formula & symmetry & system & theory & result \\
\hline
chalcopyrite InGaP2 & I-42d & - & PET-OMat-S (machine-learned potential) & atomic volume 23.5 Å3/atom \\
ε-TaN & P$\bar{6}$2m & (0001) biaxial strain, ε$_{∥}$ = +1.6%, ε$_{⊥}$ = 0 & r2SCAN+D3(BJ)+SOC & DOS near E$_{F}$ (about ±0.2 eV) 0.091 states/eV per atom; E$_{strain}$ 13.91 meV atom⁻¹; avg. in-plane stress (+ = tension) 12.00 GPa \\
Hf3Si2 & P4/mbm & +0.5% biaxial strain in the (001) plane & MS-PBEl & atomic volume 17.9 Å3/atom \\
V$_{2}$Ru$_{3}$In & P4/mmm & - & DFT-r2SCAN & 300 K lattice-scattering resistivity in the basal plane 81.54 micro-ohm cm; phonon-induced electrical resistivity in the c direction at 300 K 399.8 micro-ohm cm; EPC constant λ 1.272; mean free path of electrons at 300 K 1.902 nm \\
Mg$_{3}$Zn$_{3}$GeS$_{8}$ & C2/m & - & DFT-HSE06 & theoretical E$_{g}$^dir 1.235 eV \\
MgScNO & P4/mmm & -2.4% uniaxial strain along [001] & DFT-PBEsol & atomic volume 10.3 Å3/atom \\
Sr$_{3}$CaS$_{4}$ & Cmmm & - & r2SCAN+D3(BJ)-ATM & atomic volume 26.1 Å3/atom \\
NiRh$_{2}$Zn$_{3}$ & P4/mmm & lattice fixed to that of NiAu$_{2}$Zn$_{3}$ & DFT-r2SCAN & 300 K lattice-scattering resistivity in the basal plane 9.098 micro-ohm cm; phonon-induced electrical resistivity in the c direction at 300 K 12.41 micro-ohm cm; EPC constant λ 0.186; mean free path of electrons at 300 K 13.11 nm \\